YAgCuIn [F-43m], (110) surface, 7.1 Å film
functional: GGA-PBEsol
surface energy γ: 1.24 J m-2

Hf$_3$Si [I4/mmm, no. 139], neutral v$_\text{Hf}$ center (site 2 of 2), Hf-rich environment, 36 atoms per supercell
functional: r²SCAN
remark: doubtful
defect formation enthalpy ΔH$_f$: 1.23 eV

SrGaAlS$_4$ [P4/nbm, no. 125]
functional: rev-vdW-DF2
ΔH$_f$: -1.47 eV/atom

MgVI4 [P2/m], sheet, 1 layer
functional: rVV10
CBM depth below vacuum: 3.53 eV

(001)-oriented cristobalite-type GeO$_2$ surface [P4$_1$2$_1$2, no. 92], d$_{slab}$ = 10.8 Å
functional: r²SCAN+D3(BJ)
ionisation energy: 8.34 eV

ScPd$_5$Ag$_2$, (100) slab, approximately 8 Å in thickness, {110}-oriented in the parent tetragonal frame, gold in place of the outermost silver
functional: HSE12
calculated bandgap energy: 0.00 eV

(11-20)-oriented Ga$_3$Al$_2$P$_4$Sb surface [R3m, no. 160], d$_{slab}$ = 5.9 Å
functional: LDA
ionisation energy: 5.28 eV

YScB$_4$ [P6/mmm, no. 191], Hf$_\text{Y}$ center, 1-in-9 replacement
functional: vdW-DF3-opt2
ΔE$_{sub}$: -0.94 eV

V5Te4 [I4/m]
functional: PBEsol+DMFT
largest persistent d-electron local moment in the paramagnet: 2.195 μB
maximum short-time (τ = 0) d-shell moment: 2.728 μB

AlLa4SbS2 [P2/m]
functional: r²SCAN
lattice constant a: 7.678 Å
unit-cell edge length b: 4.309 Å
cell length c: 7.615 Å
mass density: 5.347 g/cm³
average nearest-neighbor distance: 3.058 Å
average distance between S and its 6 nearest neighbours: 3.028 Å

VPt$_3$S$_2$Se$_6$, Bi$_\text{S}$ center (next to 3 Pt) in a sheet, 1-in-6 replacement
functional: SevenNet-l3i5 (machine-learned potential)
ΔE$_{sub}$: 0.21 eV

HfNbCr$_4$ [F-43m, no. 216], Mn$_\text{Cr}$ center, 1-in-16 replacement
functional: vdW-DF2
ΔE$_{sub}$: -0.22 eV